Computed values

HfFeZn4 in F-43m, #216
functional: BLYP
computed smallest direct gap: 0.602 eV

Y2CuZn4Ga3 in P-4m2, #115
functional: PBEsol
E_form: -0.43 eV/atom